Simulation summary

Task: estimate the PBE+D3+U result for TmAu (Pm-3m) (on the lattice of TmHg).
Answer: maximum site-projected spin moment 1.405 μ_B

Q: What does PET-OMat-S (machine-learned potential) give for TiPtNi2Si8 (Cmmm)?
A: The frequency of the lowest Γ-point optical mode (negative values denote imaginary frequencies) is -100.2 cm-1.

Q: What does SevenNet-0 (machine-learned potential) give for a 2D form of SrSn3O4?
A: The enthalpy of formation is -1.62 eV/atom.

Q: What does r2SCAN meta-GGA give for PtPdNi2Ge4 (Pm) (+2% biaxial strain in the (001) plane)?
A: The lattice parameter a is 5.651 Å, the lattice parameter b is 3.634 Å, the c-axis lattice parameter is 5.910 Å, the volumetric mass density is 9.706 g/cm³, the mean distance to the closest neighbouring atom is 2.428 Å and the minimum distance from Pt to its nearest neighbors is 2.419 Å.

Task: estimate the PET-OMat-S (machine-learned potential) result for Rb4RuS4 (P-43m).
Answer: volume per atom 34.3 Å³ per atom

Q: What does SevenNet-0 (machine-learned potential) give for Ag2VNbO6 (Fm-3m)?
A: The Voigt–Reuss–Hill shear modulus is 54.67 GPa, the VRH Young's modulus is 149.0 GPa, the stiffness matrix element C11 is 287.8 GPa, the stiffness matrix element C12 is 127.8 GPa, the stiffness matrix element C44 is 42.21 GPa and the νH is 0.363.

Task: estimate the PBE+D3(BJ) result for gamma-gallium selenide (R3m) (+3% biaxial strain in the (0001) plane).
Answer: strain component in the direction normal to (0001) -2.098 %

Task: estimate the DFT-LDA result for KMnH3 (Pm-3m).
Answer: frequency of the lowest Γ-point optical mode (negative values denote imaginary frequencies) 201.9 cm-1